Computed values

optB88-vdW//rev-vdW-DF2 run on decomposition step of surface-bound cyclic CH2CH2CH2CH2CH2CH2CHCH to cyclic CH2CH2CH2CHCH2CH2CHCH plus adsorbed H on Ru(0001) (remark: not checked against measurements) finished: reaction energy at infinite separation of the adsorbed species = 0.12 eV
rev-vdW-DF2 run on *SiHF → *SiH + *F over Mo(321) (remark: not checked against measurements) finished: reaction energy at infinite separation of the adsorbed species = -0.52 eV
ωB97M-V//r²SCAN+rVV10 run on non-crystalline SiO2 with 4.1 surface OH groups per square nanometer, reaction O-[C4H12NSi]* + Mo(NtBu)2(NMe2)2 → O-Mo(NtBu)2(NMe2)* + [C4H12NSi]NMe2 (Mo(NtBu)2(NMe2)2 = bis(tert-butylimido)bis(dimethylamido)molybdenum) at a full inhibitor layer of bis(dimethylamino)dimethylsilane (bound by SiMe2(NMe2)2 + H* → SiC4H12N* + C2H7N; 2.1 per nm²), 1.45 nm² periodic slab model (remark: not checked against measurements; one patch of a glass that a learned potential made; the slab has a lower form) finished: energy of the adsorbed products relative to the separated reactants = 0.19 eV, overall energy change of reaction from isolated reactants to isolated products = 0.01 eV